| Formula | Space group | Theory | E_f [eV/atom] |
|---|---|---|---|
| Sm(OH)2Br | P21/m | r²SCAN+rVV10 | -2.23 |